At the rev-vdW-DF2 level, an ordered monolayer of the alkene C13H26 (Ge-H* + R-CH=CH2 → Ge-CH2CH2R*, R = undecyl) on H-passivated Ge(100)-2×1 surface with H–Ge–Ge–H dimers (molecules packed at 3.13 per nm², 1 to a cell) (remark: this kind of calculation missed its lab check; such tilts were far too large) shows an inclination of the molecular tails to the surface normal of 58 deg.

At the rev-vdW-DF2 level, an ordered monolayer of the amine C12H27N (R-NH2 → RNH2*, R = dodecyl) on ZrO2(-111) (monoclinic, clean surface) (molecules packed at 2.25 per nm², 1 to a cell) (remark: this kind of calculation missed its lab check; such tilts were far too large) shows an inclination of the molecular tails to the surface normal of 67 deg.

According to rev-vdW-DF2, an ordered monolayer of the phosphonic acid C12H27O3P (R-PO(OH)2 → RPO3H* + ½ H2, R = dodecyl) on pristine (110) facet of W (molecules packed at 4.72 per nm², 1 to a cell) (remark: this kind of calculation missed its lab check; such tilts were far too large) has an inclination of the molecular tails to the surface normal of 34 deg.

According to rev-vdW-DF2, an ordered monolayer of the alcohol C18H38O (R-OH → RO* + ½ H2, R = octadecyl) on pristine (111) facet of Cu (molecules packed at 3.64 per nm², 1 to a cell) (remark: this kind of calculation missed its lab check; such tilts were far too large) has an inclination of the molecular tails to the surface normal of 48 deg.

According to rev-vdW-DF2, an ordered monolayer of the thiol C4H10S (R-SH → RS* + H*, R = butyl, H* on a surface anion) on bare monoclinic HfO2(001) (3.79 molecules per nm², 1 per cell) (remark: this kind of calculation missed its lab check; such tilts were far too large) has an inclination of the molecular tails to the surface normal of 43 deg.

According to rev-vdW-DF2, an ordered monolayer of the thiol C4H10S (R-SH → RS* + ½ H2, R = butyl) on bare Pt(111) (3.75 molecules per nm², 1 per cell) (remark: this kind of calculation missed its lab check; such tilts were far too large) has an inclination of the molecular tails to the surface normal of 52 deg.

According to rev-vdW-DF2, an ordered monolayer of the phosphonic acid C10H6F17O3P (R-PO(OH)2 → RPO3* + H2, R = 1H,1H,2H,2H-perfluorodecyl) on clean TiN(100) surface (molecules packed at 2.8 per nm², 1 to a cell) (remark: this kind of calculation missed its lab check; such tilts were far too large) has an inclination of the molecular tails to the surface normal of 46 deg.

At the rev-vdW-DF2 level, an ordered monolayer of the thiol C18H38S (R-SH → RS* + H*, R = octadecyl, H* on a surface anion) on bare rutile SnO2(110) (molecules packed at 2.33 per nm², 1 to a cell) (remark: this kind of calculation missed its lab check; sensitive to the slab's thickness; such tilts were far too large) shows an inclination of the molecular tails to the surface normal of 66 deg.

According to rev-vdW-DF2, an ordered monolayer of the alkyne C6H10 (R-C≡CH → RCC* + ½ H2, R = butyl) on pristine (0001) facet of Co (molecules packed at 4.76 per nm², 1 to a cell) (remark: this kind of calculation missed its lab check; such tilts were far too large) has an inclination of the molecular tails to the surface normal of 35 deg.

According to rev-vdW-DF2, an ordered monolayer of the silanetriol C11H26O3Si (O-H* + R-Si(OH)3 → O-Si(OH)2R* + H2O, R = undecyl) on OH-terminated α-quartz SiO2(0001) with 9.7 geminal OH groups per nm² (molecules packed at 4.87 per nm², 1 to a cell) (remark: this kind of calculation missed its lab check; such tilts were far too large; the silanes aren't cross-linked; includes a rearrangement of the surface) has an inclination of the molecular tails to the surface normal of 36 deg.

At the rev-vdW-DF2 level, an ordered monolayer of the thiol C8H18S (R-SH → RS* + ½ H2, R = octyl) on pristine (111) facet of Rh (molecules packed at 4.02 per nm², 1 to a cell) (remark: this kind of calculation missed its lab check; such tilts were far too large) shows an inclination of the molecular tails to the surface normal of 47 deg.

According to rev-vdW-DF2, an ordered monolayer of the thiol C11H24S (R-SH → RS* + H*, R = undecyl, H* on a surface anion) on clean Cu2O(111) surface (molecules packed at 3.23 per nm², 1 to a cell) (remark: this kind of calculation missed its lab check; such tilts were far too large; a non-stoichiometric surface may be more stable; includes a rearrangement of the surface) has an inclination of the molecular tails to the surface normal of 51 deg.

According to rev-vdW-DF2, an ordered monolayer of the alcohol C12H26O (R-OH → RO* + ½ H2, R = dodecyl) on pristine (0001) facet of Ru (molecules packed at 3.97 per nm², 1 to a cell) (remark: this kind of calculation missed its lab check; such tilts were far too large) has an inclination of the molecular tails to the surface normal of 46 deg.

At the rev-vdW-DF2 level, an ordered monolayer of the phosphonic acid C12H27O3P (R-PO(OH)2 → RPO3H* + H*, R = dodecyl, H* on a surface anion) on bare wurtzite ZnO(10-10) (molecules packed at 2.98 per nm², 1 to a cell) (remark: this kind of calculation missed its lab check; such tilts were far too large; protons moved, so the layer isn't quite the equation's product) shows an inclination of the molecular tails to the surface normal of 56 deg.

At the rev-vdW-DF2 level, an ordered monolayer of the phosphonic acid C8H19O3P (R-PO(OH)2 → RPO3* + H2, R = octyl) on pristine (110) facet of Mo (molecules packed at 3.58 per nm², 1 to a cell) (remark: this kind of calculation missed its lab check; such tilts were far too large) shows an inclination of the molecular tails to the surface normal of 51 deg.

According to rev-vdW-DF2, an ordered monolayer of the thiol C6HF5S (R-SH → RS* + H*, R = pentafluorophenyl, H* on a surface anion) on clean (0001) facet of α-phase Al2O3 (molecules packed at 2.56 per nm², 1 to a cell) (remark: this kind of calculation missed its lab check; such tilts were far too large) has an inclination of the molecular tails to the surface normal of 76 deg.